Calculated properties

We ran r²SCAN on Zr5Al2C3 (R-3m) and found that its electronic density of states near the Fermi level (within about 0.2 eV) is 0.248 states/eV per atom.

We ran r²SCAN on Si3GeN4SeO (#1) (+0.75% (100) biaxial strain) (remark: doubtful: the k-points may have missed a band edge, or a crossing of bands) and found that its electron effective mass m* is 0.46 m_0.